According to LAK on r²SCAN geometries, an O atom (bonded to 2 In and 2 Zn; 3.03 Å from the defect) at an O vacancy holding one H (charge -1; as H on metal; the missing O was bonded to 3 In and 1 Zn; nearest metals Zn at 1.7 Å, In at 1.9 Å, In at 2.7 Å, Zn at 3.1 Å and In at 3.2 Å) in amorphous In-Ga-Zn oxide (In:Ga:Zn = 5:1:6) (remark: such values missed their lab check; a learned potential made the glass; metals trap two of the electrons, and in HSE06 such forms are almost never as stable as charge +1) has an oxygen-17 quadrupolar coupling C_Q of -2.67 MHz.
According to LAK on r²SCAN geometries, a Ga atom (bonded to 5 O at 1.89 to 1.98 Å) in amorphous ternary oxide containing indium and gallium in a mole ratio of 1 to 1 (defect-free, melt-quenched sample 7) (remark: such values missed their lab check; a learned potential made the glass) has a C_Q(⁷¹Ga) of 23.9 MHz.
According to r²SCAN+rVV10, the etch step (*Ge)2(*GeH)GeF + HF(g) + H2O(g) → (*Ge)2GeF2 + *GeH2 + H2O(g) (HF breaking the Ge-Ge dimer bond, with H2O as the proton's relay) on hydrogen-passivated Ge(100)-2×1 surface with one hydrogen atom on each dimer atom (supercell cross-section 1.28 nm²) (remark: not checked against measurements) has a total adsorption energy of the two co-adsorbed reactants (negative for exothermic adsorption) of -1.12 eV.
According to r²SCAN with a full core hole, an O atom (neighbours Ga at 1.85 Å (which has 4 O), In at 2.14 Å (5 O), In at 2.32 Å (6 O), In at 2.33 Å (6 O)) in amorphous In-Ga oxide (In:Ga = 2:1) (defect-free, quenched sample 6, 1 eV broadening, energy scale calibrated to ZnO's measured peak) (remark: such values missed their lab check; a learned potential made the glass) has a X-ray absorption onset E_onset at the O K edge (0.25 Mb criterion) of 532.01 eV, an O K-edge XAS centroid (528–548 eV) of 538.50 eV, a location of the 1st of 2 maxima in the O K-edge absorption cross-section of 533.4 eV and an O K-edge absorption peak energy (2nd of 2 peaks) of 538.9 eV.
According to ωB97X-D3(BJ), the gas-phase oxidative addition Ir(acac)(cod) + SiH2Cl2 → IrH(SiHCl2)(acac)(cod) (acac: acetylacetonate, cod: 1,5-cyclooctadiene) has a silicon–hydrogen distance across the broken bond in the product of 2.53 Å, a product Mayer bond order for the broken silicon–hydrogen bond of 0.08, a new Ir–Si bond length in the product of 2.30 Å, an Ir-Si Mayer BO (bond formed, product) of 0.92, a new Ir–H bond length in the product of 1.57 Å and an Ir-H Mayer BO (bond formed, product) of 0.84.
According to r²SCAN on HSE06 geometries, Rh on Hf's site in monoclinic HfO2 (space group P21/c) (charge +1, spin 1, about C1 symmetry, nucleus: O with 1 Rh at 2.03 Å and 3 Hf at 2.17 to 2.30 Å, 2.03 Å from the atom with the most spin) has a ¹⁷O nuclear quadrupole coupling e²Qq/h of -4.25 MHz and a N↑ − N↓ in the atom's Voronoi cell of 0.048 electrons.
According to RPBE//rev-vdW-DF2, the step Mo(OH)Cl₄* + H* → MoCl₄* + H₂O* on Mo₅Si₃(110) with Si termination (remark: this method puts whole depositions too far uphill; a bond is so stretched that an adsorbate may be little more than its pieces) has a ΔrE for separately adsorbed species of 0.42 eV.
At the PBEsol + non-self-consistent spin-orbit coupling on rescaled r²SCAN geometries level, an isolated [110] nanowire with a diameter of 0.44 nm, made of tetragonal Ru₂Al₃ (space group I4/mmm) (longitudinal transport at 300 K, one 5-atom Al₃Ru₂ unit per period) (remark: not checked against measurements; functionals differ widely on its moments; its moments gain little, and may vanish with more k-points) shows a G_ball of 1.95 G₀, an area-normalized ballistic conductance of 0.975 ×10¹⁵ S/m², a ballistic conductance per unit area normalised by its bulk value of 1.91 and a conductivity relative to bulk at the same constant relaxation time of 1.01.
According to HSE06, the (Sr_La + Sr_La) complex in rhombohedral LaAlO₃ (minimum-energy configuration at every charge state) (remark: the pair may not be bound; not checked against measurements) has an ε(0/−2) − Ev of 0.39 eV.
According to rev-vdW-DF2//r²SCAN+rVV10, the reaction N-H* + HfI4 → N-HfI3* + HI (first ligand exchange) on β-Si₃N₄(0001) substrate with reactive-site densities of 6.0 NH₂/nm² and 6.0 NH/nm² (periodic surface cell, 1.50 nm²) (remark: r2SCAN+rVV10 missed its lab check on barriers; a lower path may exist; the path ends above the lowest product, and the step's own rise may be far lower) has an energetic span of the reaction path, desorption included (largest rise from any state to a later one) of 0.97 eV.
According to r2SCAN, an O atom (bonded to 2 Ga and 1 Zn; 2.80 Å from the defect) at an O vacancy (charge +2; the missing O was bonded to 2 Ga and 1 Zn; nearest metals Zn at 2.0 Å, Ga at 2.4 Å, Ga at 3.0 Å, Zn at 3.5 Å and In at 3.6 Å) in amorphous 1:4:1 indium-gallium-zinc oxide (remark: not checked against measurements; a learned potential made the glass; without the cell's charged background, about 0.2 eV higher per unit of positive charge; with the core hole its sign may differ) has an initial-state ΔBE(O 1s) vs. the O mean in the defect-free film of 0.14 eV and an O 1s binding energy shift without final-state effects, relative to the same atom in the absence of the defect of 0.13 eV.
According to HSE06 ΔSCF on r²SCAN+rVV10 geometries, a surface Ga atom (bonded to 5 O; 1.7 Å below the adsorbate-free surface's top heavy atom) beside intact adsorbed HfCl4 on bare β-Ga2O3(010) (coverage 0.73 per nm²) (remark: its lab check passed, but had no case like this; the surface is metastable, as it has a lower form; its calibration, in a metal, may not carry over; at best metastable, as a reacted form is lower; a bond of the surface opens) has a Ga 2p3/2 core-level binding energy (CLBE, from the surface's pre-adsorption vacuum level, aligned to one measured peak) of 1123.63 eV.
According to RPBE on r²SCAN geometries, K_Ni in cubic NiSi₂ (space group Fm3̄m) (remark: not checked against measurements) has a solution energy of K relative to bulk K and bulk Ni of 7.81 eV.
According to r2SCAN, the (100) surface of InAs (space group F-43m) (18.3 Å slab, with a stepped cut in a cell of 6.11 × 6.11 Å, for the outermost In atom) (remark: the clean faces are a reconstruction, which may need heat to form; may depend on the slab's thickness) has a Bader charge of 0.61 e and a minimum In-As distance of 2.488 Å.
At the r2SCAN level, a Zn atom (bonded to 3 O and 1 H; to 4 O without the defect; 1.70 Å from the defect) at an O vacancy holding one H (charge -1; as H on metal; the missing O was bonded to 4 Zn; nearest metals Zn at 1.6 Å, Zn at 1.8 Å, Zn at 2.1 Å, Zn at 2.3 Å and Zn at 3.1 Å) in amorphous ternary oxide containing gallium and zinc in a mole ratio of 1 to 5 (remark: not checked against measurements; a learned potential made the glass; it may ionize in a larger cell; metals trap two of the electrons, and in HSE06 such forms are almost never as stable as charge +1; without the cell's charged background, about 0.2 eV higher per unit of positive charge; with the core hole its sign may differ) shows an initial-state ΔBE(Zn 1s) vs. the Zn mean in the defect-free film of 0.13 eV and a Zn 1s binding energy shift without final-state effects, relative to the same atom in the absence of the defect of 0.41 eV.
According to harmonic transition-state theory on r²SCAN+rVV10//rev-vdW-DF2, the reaction Rh(acac)(cod)* → Rh(cod)* + acac* on Rh(211) precovered with 11.2 B per nm² (1.78 nm² cell, acac: acetylacetonate, cod: 1,5-cyclooctadiene) (remark: the same calculation in rev-vdW-DF2 missed its lab check on clean surfaces' barriers; the slab's lower magnetic state isn't used; may be too fast, as any rise to the separated fragments isn't counted) has a log10 of the reactive uptake coefficient per gas-surface collision at T = 300 °C of 0.0.
According to r²SCAN+rVV10, the band of the Si-C stretch of CH3 bonded to Si (one mode per cell) at the reacting site after the step O-H* + HfCl4 → O-HfCl3* + HCl on α-cristobalite SiO₂(101) with OSi(CH3)3 and OH surface densities of 2.4 and 2.4 nm⁻², respectively (supercell cross-section 1.6 nm²) (remark: such values missed their lab check in r2SCAN+rVV10; one of several forms of this termination; the product may have lower forms; less sure, as it couples to atoms that were held) has an ω_harm of 670 cm⁻¹.
According to dielectric-dependent range-separated hybrid r²SCAN, two O-for-Se substitutions on adjacent sites of one Se plane in free-standing 2H-phase monolayer MoSe₂ (remark: such values missed their lab check) has an ε(+1/0) − Ev of -0.02 eV, an Ec − ε(+1/0) of 2.45 eV and a defect level ε(+1/0) with respect to the vacuum level of -6.00 eV.
According to DD-PBE0 on HSE06 geometries, the (Ti_Hf + F_O) complex in ordered Hf₀.₅Zr₀.₅O₂ (space group Pc) (polar orthorhombic phase, Hf and Zr in alternate (001) planes, charge +2, spin 1/2, on the O site with 1 Hf and 2 Zr at a mean 2.11 Å, about C1 symmetry, nucleus: Ti with 6 O at 1.88 to 2.11 Å and 1 F at 2.44 Å, part of the defect, 2.1 Å from the atom with the most spin) (remark: transition-metal guests' couplings missed their lab check; much of the isotropic part may be the PAW potential's error; the orbital term is left out, and may be large) has an isotropic part of the ⁴⁷Ti hyperfine tensor of 4.35 MHz.
According to r²SCAN molecular dynamics, one impact of a neutral 35 eV Ar atom on clean Ru(0001) surface (θi = 0° from the normal, aim point 0.1 Å off the center of the widest top-layer gap, impact parameter b = 1.46 Å (top Ru) and 1.58 Å (top Ru), T_slab = 0 K, depth = 0 at the topmost host atom, positive downward) (remark: one trajectory, not a mean) has a slab KE at t = 614.5 fs of 4.69 eV.
According to r2SCAN, a Zn atom (bonded to 4 O; to 5 O without the defect; 2.26 Å from the defect) at an O vacancy (charge +2; the missing O was bonded to 4 Zn; nearest metals Zn at 1.9 Å, Zn at 1.9 Å, Zn at 2.1 Å, Zn at 2.3 Å and Zn at 3.4 Å) in amorphous In-Zn oxide (In:Zn = 1:5) (remark: such values missed their lab check; a learned potential made the glass; includes a lasting rearrangement of the glass) has a ⁶⁷Zn quadrupole coupling constant (C_Q) of 36.7 MHz and a quadrupolar asymmetry of 0.67.
At the HSE06 level, B on Si's site next to Sc on Si's site in 4H-SiC (space group P63mc) (in its lowest form at each charge) (remark: not checked against measurements) shows an Ω_rel for q = -1 with EF at the valence-band maximum of 2.4 Å³, a trace of the relaxation volume tensor for q = -1, EF at the CBM of 2.0 Å³, a linear strain dependence of the formation energy under in-plane biaxial tension on (001), defect charge -1, Fermi level pinned at the valence band edge of -97 meV/%, a strain sensitivity of the defect formation energy under [100] uniaxial tensile stress, signed minimum over orientations (q = -1, Fermi level at VBM) of -40 meV/% and an upper limit over orientations of the formation energy vs. tensile strain slope, uniaxial stress along [100], charge -1, Fermi energy at the valence band edge of -35 meV/%.
According to binary-encounter-Bethe (BEB) theory on G0W0 levels//ωB97X-D3(BJ), gaseous RuO(OH)2 (name: dihydroxooxoruthenium) (remark: not checked against measurements; a ground state's spin is unsure) has a maximum total EI cross section of 11.1 Å² and a peak position of the electron-impact ionization cross section of 90 eV.
According to RPBE, the MnP-type NiSi (011) twin boundary with Sn in place of Si (1.51 solutes per nm² of boundary) (remark: not checked against measurements) has an E_seg (best site, relative to the matching site in bulk NiSi, negative if bound) of -0.13 eV.